Calculated properties

formula, case, theory, remark, "log10 of the net rate per site in s⁻¹ at 150 °C, ignoring competing reactions", "log10 of the net rate per site in s⁻¹ at 250 °C, ignoring competing reactions", "log10 of the net rate per site in s⁻¹ at 350 °C, ignoring competing reactions"
amorphous Si3N4 with surface densities of 4.3 NH2 and 4.3 NH per nm², "reaction Mo(PhEt)2 → Mo(PhEt)* + PhEt (Mo(PhEt)2 = bis(ethylbenzene)molybdenum) at a full inhibitor layer of acetic acid (bound by AcOH + NH2* → C2H3O2* + NH3; 4.3 per nm²), less one molecule per cell,, 1.16 nm² slab cell, gas phase at 10 Pa", transition-state theory on HSE06-D3(BJ)//r²SCAN+rVV10, "not checked against measurements; from a constrained structure, not a true saddle; its edge-sharing tetrahedra may be unusually reactive; one patch of a glass that a learned potential made; other bonds change too; the slab has a lower form; the true top may be higher; with estimated vibrations", -16.9, -14.4, -12.6
clean (110) surface of tungsten, "reaction Hf(NMe2)4 → C8H23HfN4* + H* (by C-H scission; Hf(NMe2)4 = tetrakis(dimethylamido)hafnium) at a full inhibitor layer of aniline (bound by aniline → C6H6N* + ½ H2; 2.0 per nm²), less one molecule per cell,, 1.48 nm² slab cell, gas phase at 10 Pa", transition-state theory on r²SCAN+rVV10, not checked against measurements; an unconfirmed saddle; with estimated vibrations, 4.1, 4.1, 4.0
amorphous SiO2 with 4.1×10¹⁴ OH/cm², "reaction O-H* + HfCl4 → O-HfCl3* + HCl at a full inhibitor layer of (dimethylamino)trimethylsilane (bound by SiMe3(NMe2) + H* → SiC3H9* + C2H7N; 2.8 per nm²), less one molecule per cell,, 1.45 nm² slab cell, gas phase at 10 Pa", transition-state theory on r²SCAN+rVV10, not checked against measurements; one patch of a glass that a learned potential made; the slab has a lower form; with estimated vibrations, 2.7, 2.1, 1.7
clean (0001) surface of ruthenium, "reaction HfCp(NMe2)3 → C11H22HfN3* + H* (by C-H scission; HfCp(NMe2)3 = (cyclopentadienyl)tris(dimethylamido)hafnium) at a full inhibitor layer of (dimethylamino)trimethylsilane (bound by SiMe3(NMe2) → SiC5H14N* + ½ H2; 1.9 per nm²), less one molecule per cell,, 1.57 nm² slab cell, gas phase at 10 Pa", transition-state theory on r²SCAN+rVV10, not checked against measurements; assumes that the H is carried off; with estimated vibrations, 4.1, 4.1, 4.0
amorphous Al2O3 with 7.2 OH per nm², "reaction O-H* + GaCl3 → O-GaCl2* + HCl at a full inhibitor layer of (dimethylamino)trimethylsilane (bound by SiMe3(NMe2) + H* → SiC3H9* + C2H7N; 2.7 per nm²), 1.11 nm² cell, gas at 10 Pa", transition-state theory on r²SCAN+rVV10, not checked against measurements; one patch of a glass that a learned potential made; the slab has a lower form; with estimated vibrations, -1.1, 0.8, 0.6
amorphous HfO2 with 6.7×10¹⁴ OH/cm², "reaction O-H* + HfCp(NMe2)3 → O-Hf(C5H5)(NMe2)2* + HNMe2 (HfCp(NMe2)3 = (cyclopentadienyl)tris(dimethylamido)hafnium) at a full inhibitor layer of trimethoxy(propyl)silane (bound by Si(nPr)(OMe)3 + H* → SiC5H13O2* + CH4O; 2.5 per nm²), less one molecule per cell,, 1.19 nm² slab cell, gas phase at 10 Pa", transition-state theory on r²SCAN+rVV10, not checked against measurements; one patch of a glass that a learned potential made; with estimated vibrations, -12.1, -10.8, -9.9